{"formula": "dinickel silicide (Ni₂Si)", "sg": "No. 62", "case": "(011) slab, outer planes as cut: Ni2/Ni2/Si2/Si2 at depths of 0.0/0.9/1.0/1.9 Å, axes: 5.0 × 3.7 × 7.0 Å", "xc": "RPBE//rev-vdW-DF2", "remark": "not checked against measurements", "γ_surf [J m-2]": 1.91}
{"formula": "gas-phase ligand-exchange reaction PtCl₂(CO)₂ + SiH₂Cl₂ → PtHCl(CO)₂ + SiHCl₃", "xc": "transition-state theory with Eckart tunneling on PBE0-D3(BJ)//ωB97X-D3(BJ)", "remark": "not checked against measurements", "log10 of the bimolecular rate constant in cm³/(molecule·s) at 100 °C (high-pressure limit)": -28.7, "log10 of the bimolecular rate constant in cm³/(molecule·s) at 200 °C (high-pressure limit)": -25.9, "log10 of the bimolecular rate constant in cm³/(molecule·s) at 300 °C (high-pressure limit)": -24.0, "log10 of the bimolecular rate constant in cm³/(molecule·s) at 400 °C (high-pressure limit)": -22.7}
{"formula": "InGaZnO₄ in the R3m structure with 25% Ce occupancy of the Ga positions (dopant density 3.1×10²¹ cm⁻³)", "case": "crystal with separate Ga and Zn layers, neutral dopants in a periodic supercell, undoped r2SCAN lattice parameters, without SOC", "xc": "TASK on r²SCAN geometries", "remark": "not checked against measurements; dopant states pin the Fermi level, so the carrier count is an estimate", "proportion of the CBM wavefunction residing on Ce [%]": 20, "conduction band edge spin splitting (minority minus majority) [eV]": 0.397}
{"formula": "self-supporting (001)-cut sheet of tetragonal anatase (I41/amd) TiO₂ made up of 6 layers of cations", "case": "2×2 cell, with 1 × (O replaced by 2 F) on each face per 57 Å² cell", "xc": "r²SCAN+rVV10", "remark": "not checked against measurements", "bond length averaged over surface fluorine atoms attached to 1 cation [Å]": 1.77, "average net Bader charge of F with 1 cation neighbor at the surface [e]": -0.61, "avg. bond length of surface F (CN = 2) [Å]": 2.07, "average Bader charge on surface F atoms bonded to 2 cations [e]": -0.73, "avg. bond length of surface O (CN = 2) [Å]": 1.91, "average Bader charge on surface O atoms bonded to 2 cations [e]": -1.09}